Computed values

formula & space group & system & method & result \\
\hline
Ba$_2$Pt$_2$Ag & Immm & - & isotropic Eliashberg theory in r²SCAN & T$_c$ obtained from the isotropic Eliashberg equations with the r²SCAN functional 0.0 K \\
CmFeB & P4/nmm & - & DFT (r2SCAN) & bulk modulus B 69 GPa \\
cubic BAs & F-43m & - & G0W0@r²SCAN (with r²SCAN's spin-orbit coupling added) & calculated G0W0+SOC direct band gap 4.10 eV; calculated G₀W₀+SOC gap difference E$_g$(direct) − E$_g$(fundamental) 2.10 eV \\
ScAlB4 & Cmmm & spin-orbit: if heavy & DFT (r2SCAN) & minimum over directions of the phonon-limited resistivity ρ at 300 K (r2SCAN, with SOC correction if any) 7.10 μΩ cm; r2SCAN electrical resistivity anisotropy ratio (max/min, including any SOC correction) 2.92; r2SCAN Ziman electron-phonon resistivity at 77 K, SOC-corrected where applicable 0.54 μΩ cm; temperature coefficient of resistivity (TCR) due to electron-phonon scattering at 300 K 0.533 % per K; electron transport relaxation time τ$_{tr}$ at 300 K (Drude model, r2SCAN, incl. any SOC correction) 20.8 fs; ω$_p$ (r2SCAN + SOC correction, if any) 4.35 eV \\